K2MgGeS4 (I-42m) by derived from G0W0 with the Bethe-Salpeter equation (from r2SCAN) → theoretical optical bandgap mismatch relative to a target of 4.4 eV 0.22 eV
Cs2HBr (Pmma) by derived from G0W0 with the Bethe-Salpeter equation (from r2SCAN) → theoretical optical bandgap mismatch relative to a target of 4.4 eV 0.21 eV
MgHSCl (P6₃mc) by derived from G0W0 with the Bethe-Salpeter equation (from r2SCAN) → theoretical optical bandgap mismatch relative to a target of 4.4 eV 1.27 eV
Y(BH₄)Br₂ (Imm2) by derived from G0W0 with the Bethe-Salpeter equation (from r2SCAN) → theoretical optical bandgap mismatch relative to a target of 4.4 eV 0.49 eV